First-principles data

| Compound | Symmetry | System | Theory | Remark | Result |
|---|---|---|---|---|---|
| orthorhombic MgGaAl4 | Cmmm | - | r²SCAN | - | average QTAIM atomic volume of Mg 5.9 Å^3; average QTAIM atomic volume of Ga 23.8 Å^3; average QTAIM atomic volume of Al 17.9 Å^3 |
| BaAgSbSe3 | C2/c | - | r2SCAN+rVV10 | - | electron effective mass in a direction tilted 9 degrees from the a axis 0.39 m0; electron effective mass along [010] 0.78 m0; effective electron mass at 9° to the ab-plane normal 1.7 m0 |
| rhombohedral Ba3ScRhO6 | R-3c | - | r²SCAN | - | n(Ba 5p) per atom summed over filled states 5.8; mean energy of the filled barium 5p states measured from the valence band edge -11.78 eV; n(Sc 3d) per atom summed over filled states 1.2; mean energy of the filled scandium 3d states measured from the valence band edge -3.14 eV; n(Rh 4d) per atom summed over filled states 7.3; mean energy of the filled rhodium 4d states measured from the valence band edge -2.24 eV |
| SrRhPdAs2 | I-4m2 | - | r²SCAN | - | perceptual lightness L* 74; color coordinate a* 0.00; colour coordinate b* 12; C* value in CIELAB color space 12 |
| C46H26Cl6 | P-1 | - | r2SCAN+rVV10 | - | average QTAIM atomic volume of C 10.3 Å^3; average QTAIM atomic volume of H 6.8 Å^3; average QTAIM atomic volume of Cl 30.3 Å^3 |
| orthorhombic Hf4Zn3Ga | Pmm2 | - | r²SCAN | - | Hf 5d PDOS at EF (states/eV/Hf atom) 1.08; Zn 3d PDOS at EF (states/eV/Zn atom) 0.027; Ga 4s PDOS at EF (states/eV/Ga atom) 0.023; Ga 4p PDOS at EF (states/eV/Ga atom) 0.22 |
| rhombohedral Ba2MnIr3O12 | R-3m | - | r²SCAN | - | net spin moment 0.11 μB per atom |
| hexagonal MgHf2Zn6 | P6/mmm | - | r²SCAN | - | bulk resistivity times mean free path along the axis where the product is largest 27.3 ×10⁻¹⁶ Ω m² |
| Hf2WO4(PO4)2 | Pbcn | - | r²SCAN | - | electric field gradient Vzz at P 0.46 ×10²¹ V/m²; asymmetry parameter of the electric field gradient at P 0.78 |
| monoclinic Sc8IrSn2 | C2/m | 193Ir Mössbauer spectrum | r²SCAN | - | isomeric shift of iridium referred to Ir metal 2.91 mm/s |
| CaNi12B6 | R-3m | - | r²SCAN | - | rigidity modulus 104 GPa; tensile modulus 266 GPa; Poisson coefficient 0.27; density 7.12 g/cm^3; B 195 GPa; universal anisotropic index 0.12 |
| orthorhombic TaFeNiPt | Pmmm | - | r²SCAN | - | mean Bader effective charge QB of Ta 1.38 e; mean Bader effective charge QB of Fe 0.16 e; mean Bader effective charge QB of Ni -0.27 e; mean Bader effective charge QB of Pt -1.27 e |
| cubic MgSc2S4 | Fd-3m | - | r²SCAN | - | ΔE(VB1–VB2) 0.00 eV |
| rhombohedral Fe3TiSn2(PO4)6 | R3 | - | r2SCAN+U | - | conduction-band effective mass parallel to the ab plane 21 m0 |
| rhombohedral Tb7RhBr12 | R-3 | - | HSE | 4f levels left out | calculated direct band gap 0.48 eV |
| CrMnFe14 | Cmmm | - | r²SCAN | - | bulk resistivity times mean free path along the axis where the product is largest 13.7 ×10⁻¹⁶ Ω m²; transport spin polarisation 58 % |